Calculated properties

In4Sn3 (R-3m) by DFT (r2SCAN) → ε2^inter(0.5 eV) 83, ε2^inter(0.75 eV) 122, ε2^inter(1 eV) 64, ε2^inter(1.25 eV) 53, ε2^inter(1.5 eV) 42, ε2^inter(2 eV) 18
MgCu2Si2 (I4/mmm) by DFT (r2SCAN) → ε2^inter(3 eV) 14, ε2^inter(5 eV) 7.5
MnFe6P4 (P-6m2) by DFT (r2SCAN) → ε2^inter(0.5 eV) 49, ε2^inter(0.75 eV) 41, ε2^inter(1 eV) 37, ε2^inter(1.25 eV) 33, ε2^inter(1.5 eV) 28, ε2^inter(2 eV) 21
orthorhombic La2Ga3 (Cmce, #64) by DFT (r2SCAN) → ε2^inter(0.5 eV) 51, ε2^inter(0.75 eV) 31, ε2^inter(1 eV) 26, ε2^inter(1.25 eV) 27, ε2^inter(1.5 eV) 28, ε2^inter(2 eV) 28
PdAg4Zn15 (P4/mmm) by DFT (r2SCAN) → ε2^inter(0.5 eV) 51, ε2^inter(0.75 eV) 15, ε2^inter(1 eV) 19, ε2^inter(1.25 eV) 28, ε2^inter(1.5 eV) 26, ε2^inter(2 eV) 17
tetragonal Pd5Cu4Au (P4/mmm, #123) by DFT (r2SCAN) → ε2^inter(0.5 eV) 29, ε2^inter(0.75 eV) 26, ε2^inter(1 eV) 27, ε2^inter(1.25 eV) 26, ε2^inter(1.5 eV) 25, ε2^inter(2 eV) 18
monoclinic TiPd8Cu2 (C2/m, #12) by DFT (r2SCAN) → ε2^inter(0.5 eV) 75, ε2^inter(0.75 eV) 70, ε2^inter(1 eV) 63, ε2^inter(1.25 eV) 60, ε2^inter(1.5 eV) 49, ε2^inter(2 eV) 27
tetragonal Pd2Cu3Au (P4/mmm, #123) by DFT (r2SCAN) → ε2^inter(3 eV) 9.8, ε2^inter(5 eV) 5.1
tetragonal Sc5IrZn4 (P4/mmm, #123) by DFT (r2SCAN) → ε2^inter(3 eV) 9.9, ε2^inter(5 eV) 10
hexagonal CaPd2Ga (P63/mmc, #194) by DFT (r2SCAN) → ε2^inter(0.5 eV) 112, ε2^inter(0.75 eV) 27, ε2^inter(1 eV) 10, ε2^inter(1.25 eV) 5.4, ε2^inter(1.5 eV) 3.9, ε2^inter(2 eV) 4.6
tetragonal Ca3NbPd12 (P4/mmm, #123) by DFT (r2SCAN) → ε2^inter(0.5 eV) 54, ε2^inter(0.75 eV) 33, ε2^inter(1 eV) 22, ε2^inter(1.25 eV) 29, ε2^inter(1.5 eV) 33, ε2^inter(2 eV) 23
Ba2Pt (P-3m1) by r2SCAN+rVV10 → ε2^inter(0.5 eV) 29, ε2^inter(0.75 eV) 21, ε2^inter(1 eV) 15, ε2^inter(1.25 eV) 15, ε2^inter(1.5 eV) 11, ε2^inter(2 eV) 6.9
monoclinic LaPtSnSi (P21/m, #11) by DFT (r2SCAN) → ε2^inter(3 eV) 14, ε2^inter(5 eV) 7.9
tetragonal Mg8In (I4/mmm, #139) by DFT (r2SCAN) → ε2^inter(3 eV) 3.0, ε2^inter(5 eV) 0.60
trigonal Li3AmP2 (P-3m1, #164) by DFT (r2SCAN) → ε2^inter(3 eV) 6.5, ε2^inter(5 eV) 7.9
Sc3Rh4Al (R-3m) by DFT (r2SCAN) → ε2^inter(0.5 eV) 99, ε2^inter(0.75 eV) 75, ε2^inter(1 eV) 57, ε2^inter(1.25 eV) 25, ε2^inter(1.5 eV) 19, ε2^inter(2 eV) 12
tetragonal ordered LaPd2Sn0.5Si1.5 (P-4m2, #115) by DFT (r2SCAN) → ε2^inter(3 eV) 6.4, ε2^inter(5 eV) 7.7
orthorhombic ScNi4Ga2 (Fmmm, #69) by DFT (r2SCAN) → ε2^inter(0.5 eV) 115, ε2^inter(0.75 eV) 68, ε2^inter(1 eV) 35, ε2^inter(1.25 eV) 22, ε2^inter(1.5 eV) 16, ε2^inter(2 eV) 13
orthorhombic TiCuGa (Cmcm, #63) by DFT (r2SCAN) → ε2^inter(3 eV) 16, ε2^inter(5 eV) 13
PrAuAl (Pnma) by DFT (r2SCAN) → ε2^inter(0.5 eV) 49, ε2^inter(0.75 eV) 39, ε2^inter(1 eV) 42, ε2^inter(1.25 eV) 30, ε2^inter(1.5 eV) 23, ε2^inter(2 eV) 18
rhombohedral Ba2CuAl (R3m, #160) by r2SCAN+rVV10 → ε2^inter(3 eV) 3.2, ε2^inter(5 eV) 2.7
tetragonal LaCu2As2 (P4/nmm, #129) by DFT (r2SCAN) → ε2^inter(0.5 eV) 22, ε2^inter(0.75 eV) 14, ε2^inter(1 eV) 13, ε2^inter(1.25 eV) 14, ε2^inter(1.5 eV) 14, ε2^inter(2 eV) 22
Zr2Al5Si (Pbam) by DFT (r2SCAN) → ε2^inter(3 eV) 16, ε2^inter(5 eV) 13
tetragonal Mn7AuN2 (P4/mmm, #123) by DFT (r2SCAN) → ε2^inter(0.5 eV) 18, ε2^inter(0.75 eV) 17, ε2^inter(1 eV) 17, ε2^inter(1.25 eV) 20, ε2^inter(1.5 eV) 20, ε2^inter(2 eV) 16
hexagonal CrNi7 (P-6m2, #187) by DFT (r2SCAN) → ε2^inter(3 eV) 14, ε2^inter(5 eV) 6.4
Nb2NiTe2Se4 (C2/m) by r2SCAN+rVV10 → ε2^inter(3 eV) 11, ε2^inter(5 eV) 8.9
orthorhombic Ta5Al2Sn (Fmmm, #69) by DFT (r2SCAN) → ε2^inter(3 eV) 18, ε2^inter(5 eV) 10
orthorhombic HfSb (Cmcm, #63) by DFT (r2SCAN) → ε2^inter(0.5 eV) 32, ε2^inter(0.75 eV) 26, ε2^inter(1 eV) 23, ε2^inter(1.25 eV) 23, ε2^inter(1.5 eV) 22, ε2^inter(2 eV) 20
tetragonal Fe2Sc3B2N3 (I4/mmm, #139) by DFT (r2SCAN) → ε2^inter(0.5 eV) 6.5, ε2^inter(0.75 eV) 33, ε2^inter(1 eV) 15, ε2^inter(1.25 eV) 8.6, ε2^inter(1.5 eV) 7.2, ε2^inter(2 eV) 10
monoclinic PdSnSb (P21/c, #14) by DFT (r2SCAN) → ε2^inter(3 eV) 20, ε2^inter(5 eV) 6.6
orthorhombic Zr3GeP (Cmcm, #63) by DFT (r2SCAN) → ε2^inter(3 eV) 14, ε2^inter(5 eV) 8.8
tetragonal Zr5Ru4Rh (P4/mmm, #123) by DFT (r2SCAN) → ε2^inter(3 eV) 18, ε2^inter(5 eV) 13